Compound  Case  Functional  Remark  Result
bare rutile SnO2(110)  ordered monolayer of the alcohol C18H38O (R-OH → RO* + H*, R = octadecyl, H* on a surface anion), 4.66 molecules per nm², 2 per cell  r2SCAN+rVV10 on rev-vdW-DF2 geometries  not checked against measurements; sensitive to the slab's thickness; protons moved, so the layer isn't quite the equation's product  reaction energy per molecule relative to the uncoated surface and gas-phase molecules (negative = favorable) -3.08 eV
SnSe2 monolayer on a polar CuBiP2Se6 monolayer  √3×√3/1×1 supercell, twist angle 30°, polar layer strained to match, its polarization pointing toward SnSe2, which is on its Cu side  rev-vdW-DF2  not checked against measurements  electrostatic potential step ΔV (upper minus lower vacuum) 0.077 V